| compound | symmetry | case | theory | remark | result |
|---|---|---|---|---|---|
| TiRuIrAl | F-43m | - | PBEsol | doubtful: the gap is so narrow that the bands may be crossed or inverted | calculated smallest direct gap 0.359 eV |
| Cu2PdHf2(100) | P4/mbm | film thickness 6.8 Å | HSE06 | doubtful: it includes the strain energy of another functional's geometry | surface energy 1.8 J/m² |
| Pt4BaSi4(001) | I4/m | film thickness 4.6 Å | HSE06 | doubtful: it includes the strain energy of another functional's geometry | surface energy 1.1 J/m² |
| Ga6N5As | Cm | V_N^{0} defect (site 3 of 5), 24-site supercell, all Δμ = 0 relative to the elemental phases | PET-OMat-S (machine-learned potential) | - | defect formation energy 2.5 eV |